First-principles data

| crystal | space group | system | theory | remark | result |
|---|---|---|---|---|---|
| LiSn2Cl5 | P1 | - | hybrid DFT (HSE06) | - | transverse speed of sound in a polycrystal 1.140 km/s; elastic Debye temperature 121.0 K |
| In3Al2Ga2SbAs6 | Cm | - | DFT (PBEsol) | - | shear modulus (Hill average) 31.89 GPa; Young's modulus (Hill average) 81.25 GPa; highest zone-centre vibration of the computed cell 338.8 cm⁻¹; energy of mixing from In3Ga4SbAs6 and In3Al4SbAs6 in the Cm structure -1.169 meV/atom; Poisson's ratio (Hill average) 0.274; Vickers hardness (empirical estimate) 4.815 GPa |
| V2Fe | P-3m1 | at 2.5 GPa | HSEsol | without LO-TO splitting | highest zone-center phonon frequency 340 cm-1 |
| Mg3Zn2Te5 | I-4m2 | +0.75% uniaxial strain along [001] | HSE12s | - | computed smallest direct gap 2.663 eV |
| Zr2S2SeTe | P3m1 | - | rev-vdW-DF2 | - | formation energy -1.5 eV/atom |
| KNa2Au3SbP | R3m | - | PET-OMat-S+D3(BJ) (machine-learned potential) | - | bulk modulus 35 GPa |
| In4AsP2Te | Cmmm | - | r2SCAN+SOC | - | density of states within about 0.2 eV of the Fermi level 0.315 states/eV per atom |
| InB4PSb3As | P1 | - | optB86b-vdW | - | mean electron effective mass 0.29 m_e |
| ordered Si0.25Ge0.75O2 | P-4 | - | DFT (PBEsol) | - | highest zone-centre vibration of the computed cell 1008 cm⁻¹; energy of mixing from SiO2 and GeO2 in the I-42d structure 8.870 meV/atom |
| In2Ga2Sb3As | P3m1 | +3% biaxial strain in the (0001) plane | DFT-LDA | - | density of states within about 0.2 eV of the Fermi level 0.093 states/eV per atom; energy relative to the unstrained cell 16.67 meV/atom; mean in-plane stress, positive in tension 2.885 GPa |
| MgGdPtGe2 | I-4m2 | - | DFT (PBEsol) | without LO-TO splitting | highest zone-center phonon frequency 310 cm-1 |
| Hf2CN4 | P-3m1 | - | DFT (PBEsol) | - | elastic Debye temperature 293.7 K |
| ZrGeO4 | Cmmm | -1.5% biaxial strain in the (001) plane | WC | - | computed smallest direct gap 1.402 eV |
| Pd3In | Pm-3m | [001] axis strained uniaxially by +1% | PET-OMAD-S (machine-learned potential) | without LO-TO splitting | highest zone-center phonon frequency 202 cm-1 |
| MgCd2HgS4 | P3m1 | - | r2SCAN-L | - | hole mass (harmonic mean over directions) 0.393 m_e |
| 2H-ScCuO2 | P63/mmc | +1.12% shear strain between [0001] and [11-20] | DFT (PBEsol) | - | energy relative to the unstrained cell 0.091 meV/atom; shear stress 0.205 GPa |
| rubidium tellurate (Rb2TeO4) | I4/mmm | - | DFT-LDA | - | mean electronic relative permittivity 3.728; long-wavelength refractive index (mean over directions) 1.931; birefringence (extraordinary less ordinary index) -0.178 |
| HfFeIrIn | F-43m | - | DFT (r2SCAN) | without LO-TO splitting | highest zone-center phonon frequency 220 cm-1 |
| CaRh2GaSi | I4mm | - | PET-OMat-S (machine-learned potential) | - | volume 18 Å³/atom |
| VTiRh6 | P4/mmm | - | PET-MAD-S 1.6 (machine-learned potential) | - | shear modulus (Hill average) 131.2 GPa; Young's modulus (Hill average) 329.6 GPa; elastic constant C11 423.4 GPa; elastic constant C12 85.69 GPa; elastic constant C13 166.5 GPa; elastic constant C33 347.2 GPa |
| AgSb | I41/amd | - | hybrid DFT (HSE06) | - | computed band gap 0.0 eV |
| Ba2CoSbO6 | Fm-3m | - | r2SCAN-L | not the ground state | net magnetic moment 0.4 μB/atom |
| Ca3AsF3 | P21/m | - | GAM | doubtful | mean electronic relative permittivity 4.482; long-wavelength refractive index (mean over directions) 2.117 |
| FeMn3B2 | Fmm2 | +1% biaxial strain in the (001) plane | DFT (PBEsol) | - | density of states within about 0.2 eV of the Fermi level 1.092 states/eV per atom; energy relative to the unstrained cell 2.296 meV/atom; mean in-plane stress, positive in tension 3.875 GPa |